DFT results

PBEsol predicts that Ni2Cu2Ge (P-3m1) (on the lattice of Ni2Zn2Ge) has an electronic DOS in a window of about ±0.2 eV centered on the Fermi energy of 0.581 states/eV per atom, an unscreened plasma energy averaged over polarisation directions of 5.816 eV, an in-plane Drude plasma frequency of 6.014 eV, a c-axis Drude plasma frequency of 5.397 eV, a ⟨ρλ⟩ (orientational average) of 8.219 10⁻¹⁶ Ω m² and a basal-plane ρλ of 7.844 10⁻¹⁶ Ω m².
r²SCAN gives Ta₂HfB₆ (tantalum hafnium boride) (P6/mmm, hexagonal) an electronic DOS in a window of about ±0.2 eV centered on the Fermi energy of 0.247 states/eV per atom.
r2SCAN+SOC predicts that Fe₂Ca₂OS₂F₂ (I4/mmm, tetragonal) has an electronic DOS in a window of about ±0.2 eV centered on the Fermi energy of 0.245 states/eV per atom, a highest spin magnetic moment among all atomic sites of 3.531 μ_B and a magnitude of the largest atomic orbital magnetic moment of 0.051 μ_B.
r2SCAN+SOC predicts that 1T-platinum ditelluride (uniaxial strain ∥ [112̄0]: -0.5%) has an electronic DOS in a window of about ±0.2 eV centered on the Fermi energy of 0.386 states/eV per atom, a mean Fermi speed of 4.837 10⁵ m/s, an energy difference ΔE with respect to the unstrained lattice of 0.196 meV atom⁻¹ and a uniaxial normal stress (compression negative) of -0.515 GPa.
r2SCAN+SOC predicts that ZrPt₅Sb (zirconium platinum antimonide) (P4/mmm, tetragonal) has an electronic DOS in a window of about ±0.2 eV centered on the Fermi energy of 0.485 states/eV per atom.
HSE06 gives ZrAl₂ (zirconium dialuminide) (P6/mmm, hexagonal) an electronic DOS in a window of about ±0.2 eV centered on the Fermi energy of 0.315 states/eV per atom.
r²SCAN gives intermetallic BaCdIn₃ (I4̄m2, tetragonal) (uniaxial strain ∥ [100]: -1%) an electronic DOS in a window of about ±0.2 eV centered on the Fermi energy of 0.298 states/eV per atom, an energy difference ΔE with respect to the unstrained lattice of 0.420 meV atom⁻¹ and a uniaxial normal stress (compression negative) of -0.591 GPa.
TPSS predicts that NbTiZnIn (P4mm) has an electronic DOS in a window of about ±0.2 eV centered on the Fermi energy of 0.650 states/eV per atom and a mean Fermi speed of 3.296 10⁵ m/s.
r²SCAN predicts that Hf₂ZnN (hafnium zinc nitride) (R3̄m, rhombohedral) (-1.2% biaxial strain parallel to (0001)) has an electronic DOS in a window of about ±0.2 eV centered on the Fermi energy of 0.358 states/eV per atom, an energy difference ΔE with respect to the unstrained lattice of 4.282 meV atom⁻¹ and an average in-plane stress (tensile positive) of -3.683 GPa.
r²SCAN predicts that NbNi2 (Cmcm) has an electronic DOS in a window of about ±0.2 eV centered on the Fermi energy of 0.548 states/eV per atom, an unscreened plasma energy averaged over polarisation directions of 4.086 eV and a ⟨ρλ⟩ (orientational average) of 12.85 10⁻¹⁶ Ω m².
optB88-vdW predicts that In3GaSe6 (R3) has an electronic DOS in a window of about ±0.2 eV centered on the Fermi energy of 0.158 states/eV per atom.
HSE06 gives intermetallic Li₃Tl (Fm3̄m, cubic) (+1% biaxial strain parallel to (111)) an electronic DOS in a window of about ±0.2 eV centered on the Fermi energy of 0.343 states/eV per atom, a mean Fermi speed of 9.722 10⁵ m/s, an energy difference ΔE with respect to the unstrained lattice of 0.663 meV atom⁻¹ and an average in-plane stress (tensile positive) of 0.617 GPa.
LDA gives LaTiPt₂Ge₂ (lanthanum titanium platinum germanide) (P3̄m1, trigonal) an electronic DOS in a window of about ±0.2 eV centered on the Fermi energy of 0.644 states/eV per atom.
BEEF-vdW gives Hf₃Al₂B₄ (hafnium aluminum boride) (R32, rhombohedral) (+1.6% uniaxial deformation along [11̄00], cell otherwise fixed) an electronic DOS in a window of about ±0.2 eV centered on the Fermi energy of 0.138 states/eV per atom, an energy difference ΔE with respect to the unstrained lattice of 3.336 meV atom⁻¹ and a uniaxial normal stress (compression negative) of 5.291 GPa.
r2SCAN+SOC predicts that SrMg₂PtGe (strontium magnesium platinum germanide) (I4mm, tetragonal) has an electronic DOS in a window of about ±0.2 eV centered on the Fermi energy of 0.394 states/eV per atom.
PBEsol gives intermetallic Ti₃Al₅ (Pmm2, orthorhombic) an electronic DOS in a window of about ±0.2 eV centered on the Fermi energy of 0.892 states/eV per atom.